Calculated properties

## ZnO (P6cc)
HSE results
calculated minimum direct band gap: 2.74 eV
theoretical density: 4.59 g/cc
energy above the convex hull of competing phases: 100 meV atom⁻¹
measured: ZnO (P63mc): band gap 3.2 eV (bulk); ZnO (hexagonal, P63mc): density 5606 kg/m³ (293 K)

## Ta3S4 (P-3m1)
r2SCAN+rVV10 results
average volume per atom: 16.9 Å3/atom

## rhombohedral Zr-W-Re compound Zr₄W₃Re₅ (No. 166)
GGA-PBEsol results
theoretical density: 14.62 g/cc
energy above the convex hull of competing phases: 25 meV atom⁻¹
electronic density of states at the Fermi level N(E_F): 0.88 per eV per atom

## hexagonal scandium hafnium silicide (Sc₃Hf₂Si₃) (No. 193)
r2SCAN, harmonic results
minimum optical phonon frequency at q = 0 (r2SCAN, imaginary given as negative): -24 cm-1
r2SCAN maximum zone-center phonon frequency without the nonanalytic correction: 361 cm-1
softest cell-doubling zone-boundary phonon in r2SCAN (imaginary frequencies given as negative): -40 cm-1
frequency of the leading phonon instability in r²SCAN (negative, 0 if no mode is unstable): -40 cm-1
highest r2SCAN phonon frequency: 361 cm-1

## rhombohedral CuZn₇Be₇InS₁₆ (No. 160)
r²SCAN results
average volume per atom: 17.5 Å3/atom

## cubic barium tantalum oxide (BaTaO₃) (No. 221)
r²SCAN results
modulus of rigidity: 101 GPa
E: 258 GPa

## tetragonal Fe-Pt compound Fe₅Pt₃ (No. 123)
r²SCAN results
largest site-resolved magnetic moment: 3.11 Bohr magnetons
saturation magnetization: 1.66 T
absolute value of the spin polarization at E_F: 50 %
min(E_non-FM) − E_FM: 4.4 meV per magnetic atom

## NaSr4B3N6 (Im-3m)
GGA-PBEsol results
modulus of rigidity: 43 GPa
E: 110 GPa

## Ni6Ge2B (P-62m), (30-31) surface, no spin
r²SCAN results
surface energy: 1.93 J m⁻²

## cubic Pt₂Sn₂GeTe₂ (No. 216)
r2SCAN+rVV10 results
modulus of rigidity: 9 GPa
E: 25 GPa

## trigonal TlVSiO₅ (No. 152)
r2SCAN+rVV10, with faces that a learned potential relaxed and DFT didn't results
energy of formation of a 5 nm nanocrystal based on surface slabs optimised with an ML potential instead of DFT: -2.350 eV per atom

## monoclinic Be₂SnSiAs₄ (No. 5)
r2SCAN+rVV10 results
enthalpy of formation: -0.27 eV per atom